Within HISS, an O vacancy with 2 N in place of 2 O beside it near the interface of amorphous HfO2 on amorphous In2O3 (0.0 Å into the amorphous HfO2 from interface 1) (remark: one site in one model; shallow levels aren't counted; involves a charge at which two N have bonded as N2 or its anion; the defect moves or rebonds away from this site; includes a wider rearrangement of the stack; its depth differs with its charge) is found to have a lowest-formation-energy charge state with the Fermi level at the valence band edge of amorphous In2O3 of 6 e.